Calculated properties

Sc2Al (#189) / r2SCAN / ρ 2.97 g/cm^3 / ΔE vs. competing phases 49 meV per atom / E_coh 4.21 eV/atom / density of states at the Fermi energy 0.62 per eV per atom
Hg2As2PI (C2/c) / r²SCAN+rVV10 / ρ 7.65 g/cm^3 / ΔE vs. competing phases 8 meV per atom / E_coh 2.23 eV/atom
K2Ni3Se4 (#70) / PBE / ρ 4.33 g/cm^3 / ΔE vs. competing phases -48 meV per atom / E_coh 3.58 eV/atom
SrOs2As2 (#139) / r2SCAN / ρ 10.15 g/cm^3 / E_coh 5.17 eV/atom / density of states at the Fermi energy 0.45 per eV per atom
RuReBr6 (#162) / r²SCAN+rVV10 / ρ 5.84 g/cm^3 / ΔE vs. competing phases 53 meV per atom / E_coh 3.32 eV/atom
SrNi3 (#166) / r2SCAN / ρ 7.12 g/cm^3 / ΔE vs. competing phases 77 meV per atom / E_coh 3.89 eV/atom / density of states at the Fermi energy 0.73 per eV per atom
CdPbPo2 (#19) / r²SCAN+rVV10 / ρ 8.70 g/cm^3 / E_coh 2.59 eV/atom
Na3UO4 (#65) / r²SCAN+U / ρ 5.67 g/cm^3 / ΔE vs. competing phases 18 meV per atom
Lu2ScAu2 (#127) / LDA / ρ 12.27 g/cm^3 / density of states at the Fermi energy 1.29 per eV per atom
cadmium metavanadate (#8) / r²SCAN+rVV10 / ρ 4.84 g/cm^3 / ΔE vs. competing phases 61 meV per atom / E_coh 5.42 eV/atom; vs expt.: CdV2O6 (C2/m): density = 4280 kg/m³
ZrNTe (P4/nmm) / r²SCAN+rVV10 / ρ 5.87 g/cm^3 / ΔE vs. competing phases 179 meV per atom / E_coh 5.67 eV/atom / density of states at the Fermi energy 0.25 per eV per atom
WSeBr (F-43m) / r2SCAN / ρ 8.48 g/cm^3 / ΔE vs. competing phases 81 meV per atom / E_coh 4.46 eV/atom
Cs2S (P4/nmm) / r²SCAN+rVV10 / ρ 4.10 g/cm^3 / ΔE vs. competing phases 43 meV per atom / E_coh 2.78 eV/atom; vs expt.: Cs2S (Pnma): density = 4.19 g/cm³ (direct density measurement), cohesive energy = 2.74 eV per atom (heats of formation)
AsSeS (#43) / r2SCAN / ρ 2.97 g/cm^3 / E_coh 2.87 eV/atom
Ag2NiF8 (P-1) / r²SCAN+U / ρ 4.79 g/cm^3 / ΔE vs. competing phases -2 meV per atom
Li2Ag2Bi2NiO8 (P2/m) / r²SCAN+U / ρ 6.10 g/cm^3 / ΔE vs. competing phases 56 meV per atom
LaAuBi (#194), spin-paired calculation / PBE / ρ 10.42 g/cm^3 / E_coh 4.11 eV/atom / density of states at the Fermi energy 0.06 per eV per atom
Ti2FeOs (Fm-3m) / r2SCAN / ρ 10.30 g/cm^3 / E_coh 6.05 eV/atom / density of states at the Fermi energy 0.177 per eV per atom
Tl2PtI4 (#14) / r²SCAN+rVV10 / ρ 7.43 g/cm^3 / ΔE vs. competing phases 26 meV per atom / E_coh 2.85 eV/atom
ThPaN2 (#166) / r2SCAN / ρ 12.66 g/cm^3 / ΔE vs. competing phases -4 meV per atom / E_coh 7.24 eV/atom / density of states at the Fermi energy 0.53 per eV per atom
NpNi4Cd (#216) / r2SCAN / ρ 11.38 g/cm^3 / ΔE vs. competing phases -23 meV per atom / E_coh 4.23 eV/atom / density of states at the Fermi energy 0.44 per eV per atom
RaAg2SnTe4 (#23) / r²SCAN+rVV10 / ρ 6.40 g/cm^3 / ΔE vs. competing phases 28 meV per atom / E_coh 3.30 eV/atom
InPbBi2 (#187) / r2SCAN / ρ 8.96 g/cm^3 / ΔE vs. competing phases 117 meV per atom / E_coh 2.37 eV/atom / density of states at the Fermi energy 0.41 per eV per atom
Li2BaPt2 (#164) / PBE / ρ 7.61 g/cm^3 / ΔE vs. competing phases 251 meV per atom / E_coh 3.63 eV/atom